rVV10 predicts that GeSbSe₃ (R-3) has a lowest zone-center optical phonon frequency (negative if imaginary) of 34.50 cm-1.